According to r2SCAN, rhombohedral BiFeO3 [R3c] has a maximum local spin moment of 3.881 μ_B. As measured, BiFeO3 (R3c) has an ordered moment of 3.8 μB (for Fe, approximate).
According to r2SCAN, a (110)-oriented MoCoGa surface [F-43m, cubic] (7.9 Å film) has a workfunction of 4.5 eV.
According to HISS, a (10-10) film of Ti3Ni3GeSi2 (about 10 Å thick (on the ordered crystal's own axes), with Pb for the outermost Si) has a density of states within about 0.2 eV of the Fermi energy of 0.433 states/eV per atom.
According to PET-OMat-S (machine-learned potential), a neutral Al-on-Ag antisite in Mg3Ag2Al7 [R-3m] (48-atom cell, from the pure elements) has a formation energy E_f of 0.5 eV.
At the HSE06 level, a Hg_Zn center (site 1 of 2) in Mg2CdZn2O5 [Imm2, orthorhombic] (1 in 10) shows a unit-cell parameter a of 3.315 angstrom, a cell length b of 3.320 angstrom, a unit-cell edge length c of 23.36 angstrom, an average distance from the dopant site to its 4 nearest neighbors of 2.237 angstrom and a relative change in volume per atom of 1.522 %.
At the PBEsol level, Cr2Rh3 [I4/mmm] shows a softest optical mode frequency at q = 0 (negative if unstable) of 113.4 cm-1.
At the BEEF-vdW level, a (110)-oriented TiNb2V surface [F-43m, cubic] (4.5 Å film) shows a density of states within about 0.2 eV of the Fermi energy of 1.492 states/eV per atom, a spin polarization near the Fermi level of 7.23 % and a maximum local spin moment of 1.272 μ_B.
At the PBEsol level, a S_Al^{0} center in CaCu2AlS4 [I-42m, tetragonal] (32-atom cell, from the pure elements) shows a formation energy E_f of 4.2 eV.
According to PBEsol, TiCoPtGa [I-4m2, tetragonal] has an E_f of -0.7 eV/atom.
At the PBEsol level, AgSbF4 [P4/mmm, tetragonal] shows a compression modulus of 83 GPa.
At the EAM (force field) level, Ti2MoWAg6Al6 [Fmmm, orthorhombic] shows a compression modulus of 96 GPa.
According to PBEsol, Rh substituting for Bi in rhombohedral Bi [R-3m] (1 in 32) (remark: doubtful) has a density of states within about 0.4 eV of the Fermi energy of 0.385 states/eV per atom.
According to HSE06+D3, a sheet of NiO2 [P6_3mc, hexagonal] (1 layer) has an energy of cleavage of 0.3 J m-2.
According to PBEsol, Pt2Pd4In [C2/m] has a density of states within about 0.2 eV of the Fermi energy of 0.961 states/eV per atom, a G_VRH of 62.95 GPa, a VRH Young's modulus of 171.5 GPa, a Poisson's ratio (Hill) of 0.362, a longitudinal acoustic velocity (polycrystalline average) of 4.489 km/s and a polycrystalline transverse sound velocity of 2.085 km/s.
At the r²SCAN+D3(BJ)-ATM level, a (10-10)-oriented Sc3Zn4Si2 surface [P-62m, hexagonal] (11.1 Å film) shows a density of states within about 0.2 eV of the Fermi energy of 0.355 states/eV per atom.
According to r2SCAN, a (001)-oriented HfPtGe surface [Pnma, orthorhombic] (7.6 Å film) has a calculated E_gap of 0.0 eV.